Relaxed structures from a DFT study of Ga on Al's site next to a vacancy of N in AlN (P63mc)

They can include metastable forms, forms that only their symmetry keeps from distorting, and reference structures, such as a clean host or a free molecule. Many lattices were held, and may come from another functional. Learned potentials proposed many of the starting structures, and made any amorphous part.

A supercell with the defect (79 Al, 1 Ga and 79 N atoms, charge +3), relaxed in r2SCAN:
159
Lattice="-12.4285 0 0 6.2142 -5.3817 9.9579 -1.5536 13.4542 0" pbc="T T T"
Al -12.425 1.795 0.001
Al -9.315 1.808 0.022
Al -6.225 1.793 0.004
Al -3.105 1.798 0.001
Al -10.864 4.482 0.019
Al -7.78 4.481 0.02
Al -12.418 7.168 0.012
Al -9.322 7.165 0
Al -6.229 7.155 0.015
Al -9.321 12.558 0.004
Al -6.249 12.616 0
Al -3.098 12.589 0.017
Al -3.109 6.769 0.13
Ga -4.975 10.056 0.121
Al -1.208 10.072 0.13
N -10.882 -0.909 1.889
N -7.765 -0.908 1.898
N -4.652 -0.902 1.892
N -1.555 -0.897 1.902
N -9.321 1.798 1.942
N -6.208 1.79 1.899
N -3.108 1.798 1.897
N -0.005 1.792 1.897
N -10.868 4.483 1.94
N -7.774 4.482 1.941
N -4.657 4.497 1.889
N -1.558 4.497 1.888
N -9.321 7.184 1.897
N -6.209 7.181 1.901
N -3.107 7.18 1.899
N -0.005 7.181 1.9
N -10.882 9.863 1.89
N -7.758 9.862 1.89
N -1.558 9.866 1.899
N -4.654 9.866 1.956
Al -10.888 0.89 2.482
Al -7.753 0.884 2.481
Al -4.656 0.899 2.495
Al -1.559 0.907 2.495
Al -9.321 3.585 2.527
Al -6.203 3.578 2.482
Al -3.108 3.585 2.49
Al -0.011 3.58 2.48
Al -10.869 6.292 2.481
Al -7.773 6.291 2.484
Al -4.69 6.269 2.527
Al -1.524 6.269 2.524
Al -6.242 8.95 2.536
Al -9.32 8.973 2.495
Al -3.098 8.965 2.515
Al 0.024 8.954 2.525
Al -10.872 11.661 2.494
Al -7.764 11.659 2.495
Al -4.655 11.702 2.538
Al -1.563 11.693 2.528
N -9.323 -1.792 4.39
N -6.205 -1.799 4.389
N -3.105 -1.792 4.408
N -0.009 -1.799 4.402
N -7.747 0.878 4.379
N -4.656 0.891 4.39
N -1.559 0.892 4.389
N 1.532 0.875 4.378
N -6.189 3.582 4.378
N -3.108 3.585 4.386
N -0.027 3.582 4.376
N -7.758 6.309 4.379
N -4.658 6.283 4.403
N -1.557 6.284 4.399
N 1.545 6.311 4.378
N -9.32 8.982 4.387
N -6.209 8.977 4.408
N -3.106 8.968 4.389
N -0.006 8.982 4.399
N -9.323 3.589 4.549
Al -9.321 1.692 4.913
Al -7.683 4.536 4.914
Al 1.467 4.537 4.911
Al -7.757 -0.916 4.978
Al -4.661 -0.897 4.994
Al -1.558 -0.892 5.001
Al 1.548 -0.915 4.988
Al -6.201 1.785 4.973
Al -3.108 1.788 4.981
Al -0.014 1.784 4.971
Al -4.644 4.483 4.984
Al -1.573 4.484 4.98
Al -9.32 7.196 4.971
Al -6.205 7.192 4.998
Al -3.108 7.18 5.002
Al -0.011 7.195 4.99
Al -7.767 9.873 4.993
Al -4.656 9.873 5.002
Al -1.56 9.869 5.002
Al 1.557 9.874 4.988
Al 3.104 3.588 6.747
N 3.105 1.765 6.848
N -7.746 4.502 6.849
N 1.526 4.504 6.846
N -6.212 -3.588 6.887
N -3.103 -3.584 6.891
N -0.007 -3.588 6.89
N 3.108 -3.587 6.882
N -7.764 -0.9 6.881
N -4.659 -0.897 6.889
N -1.556 -0.896 6.892
N 1.549 -0.901 6.886
N -6.215 1.795 6.879
N -3.108 1.79 6.882
N -0.001 1.792 6.873
N -4.662 4.485 6.881
N -1.558 4.488 6.875
N -9.319 7.179 6.871
N -6.213 7.18 6.891
N -3.109 7.179 6.892
N -0.005 7.183 6.88
Al -7.759 0.89 7.44
Al 1.541 0.89 7.442
Al -6.208 3.582 7.442
Al -0.013 3.58 7.427
Al -7.77 6.293 7.444
Al 1.554 6.299 7.429
Al -6.206 -1.795 7.469
Al -3.107 -1.792 7.483
Al -0.011 -1.796 7.473
Al 3.108 -1.795 7.462
Al -4.658 0.892 7.473
Al -1.559 0.892 7.473
Al -3.108 3.581 7.452
Al -4.659 6.279 7.467
Al -1.556 6.282 7.465
Al -6.209 8.981 7.473
Al -3.111 8.972 7.486
Al -0.002 8.981 7.465
Al 3.108 8.978 7.467
N -0.042 3.553 9.332
N 1.561 6.344 9.332
N -4.651 -4.465 9.376
N -1.56 -4.488 9.387
N 1.551 -4.46 9.363
N 4.664 -4.478 9.368
N -6.195 -1.797 9.374
N -3.107 -1.79 9.389
N -0.022 -1.799 9.376
N 3.109 -1.783 9.369
N -4.666 0.894 9.38
N -1.552 0.89 9.38
N 1.538 0.885 9.353
N 4.674 0.889 9.351
N -6.205 3.58 9.353
N -3.107 3.571 9.353
N -7.766 6.302 9.354
N -4.664 6.27 9.372
N -1.546 6.274 9.37
Al 1.524 -0.952 9.953
Al 4.69 -0.949 9.952
Al -4.61 4.483 9.954
Al -1.605 4.487 9.956
Al -6.178 7.228 9.954
